Zr, (111) film, about 10 Å thick, with Ti for the outermost Zr; r2SCAN; density of states within about 0.2 eV of the Fermi level 1.197 states/eV per atom; spin polarisation near the Fermi level 39.04 %; largest spin moment on one atom 0.719 μB
tetragonal WSi2(0 0 1) surface [No. 139], 7.8-Å-thick slab; PW91; density of states within about 0.2 eV of the Fermi level 0.571 states/eV per atom
MnCoPtNi, (110) slab, thickness t ≈ 8 Å (ordered-cell indices), Fe substitution at the outermost Mn sites; AM05; density of states within about 0.2 eV of the Fermi level 1.062 states/eV per atom; spin polarisation near the Fermi level -44.34 %; largest spin moment on one atom 3.053 μB
Ti4CN3(11-20) surface [No. 166], 6.0-Å-thick slab; r2SCAN; density of states within about 0.2 eV of the Fermi level 0.532 states/eV per atom
CdI2-type FeBr2 [P-3m1], sheet, 1 layer; r2SCAN+rVV10; density of states within about 0.2 eV of the Fermi level 0.811 states/eV per atom; spin polarisation near the Fermi level -100 %; largest spin moment on one atom 3.577 μB
C54-TiSi2(0 0 1) surface, 12.8-Å-thick slab; PW91; density of states within about 0.2 eV of the Fermi level 0.563 states/eV per atom
CaSi, (001) film, about 8 Å thick, with La for the outermost Ca; PBEsol; density of states within about 0.2 eV of the Fermi level 0.464 states/eV per atom
TiMo5 [P4/mmm], (101) surface, 6.0 Å film; PBE; density of states within about 0.2 eV of the Fermi level 1.163 states/eV per atom
tetragonal SnP(1 0 0) surface, 9.7-Å-thick slab; PBE (remark: doubtful); density of states within about 0.2 eV of the Fermi level 0.629 states/eV per atom
AgCu [P3m1], (11-20) surface, 6.9 Å film; r2SCAN; density of states within about 0.2 eV of the Fermi level 0.268 states/eV per atom
TiAl2 [Cmmm], (100) surface, 7.8 Å film; PBEsol; density of states within about 0.2 eV of the Fermi level 0.758 states/eV per atom
Cu3Al2, (001) slab, t_film ≈ 8 Å, surface ∥ parent {210}_cubic, outermost Al → Sn; PBE; density of states within about 0.2 eV of the Fermi level 0.303 states/eV per atom